formula & symmetry & functional & result \\
\hline
Bi12TiO20 & I23 & r²SCAN & dω/dP of the highest-frequency phonon 5.1 cm-1/GPa; mode gamma of the highest-energy phonon 0.44; minimum phonon Gruneisen parameter with a low-frequency cutoff of 50 cm-1 0.12; K_0 62 GPa \\
Nb3Al3C & Fd-3m & r²SCAN & total e–ph coupling constant 0.53; proportion of the total e-ph coupling strength λ carried by the three lowest-lying branches 5 %; SC transition temperature (Tc) 2.3 K; anisotropic superconducting transition temperature 2.7 K; T_c^McMillan 2.5 K; Allen–Dynes T_c 2.6 K \\